isolated Sn adatom at the B-type step (triangular microfacet) on Ir(111) by GGA-PBEsol => energy at the step's foot relative to the terrace -0.820 eV
isolated Nb adatom at the A-type step (square microfacet) of Co(0001) by r2SCAN+rVV10 => energy at the step's foot relative to the terrace -0.644 eV
isolated In adatom at the A-type step (square microfacet) of Ag(111) by r2SCAN+rVV10 => energy at the step's foot relative to the terrace -0.579 eV